r²SCAN gives a Ga atom (bonded to 4 O; 3.42 Å from the defect) at an O vacancy holding two H (charge +2; as one H on metal and a hydroxyl; the missing O was bonded to 4 In; nearest metals In at 2.0 Å, In at 2.2 Å, In at 2.3 Å, In at 2.5 Å and Ga at 3.5 Å) in amorphous indium gallium zinc oxide with an atomic ratio of In:Ga:Zn = 3:1:2 (remark: such values missed their lab check; a learned potential made the glass; includes a lasting rearrangement of the glass) a quadrupole coupling C_Q of ⁷¹Ga of 25.9 MHz and a field-gradient asymmetry η of 0.52.